DFT results

Compound	Symmetry	System	Functional	Remark	Principal ¹³C hyperfine value (smallest in size) [MHz]	Principal ¹³C hyperfine value (middle in size) [MHz]	Principal ¹³C hyperfine value (largest in size) [MHz]	Core-polarization part of the isotropic ¹³C hyperfine coupling [MHz]
3C-SiC	F-43m	Fe on Si's site, 3C polytype, charge 0, spin 2, about C3v symmetry, nucleus: C with 3 Si at 1.86 to 1.89 Å and 1 Fe at 1.97 Å, 1.97 Å from the atom with the most spin, mean of 3 alike	HSE06	may be spin-contaminated	-0.14	1.88	11.2	-2.55